Compound  System  Method  Isotropic hyperfine parameter A_iso of ¹⁴N [MHz]  Nitrogen-14 anisotropic hyperfine parameter (A∥ − a)/2 [MHz]  e²Qq/h (¹⁴N) [MHz]  ∫(ρ↑ − ρ↓) dV over the atom's Voronoi cell [electrons]
aluminium nitride  Li-vacancy pair (LiAl–VN), charge +2, spin 1/2, about Cs symmetry, nucleus: N with 4 Al at 1.87 to 1.90 Å, 2.91 Å from the atom with the most spin  PBEsol on HSE06 geometries  1.44  2.41  0.21  0.045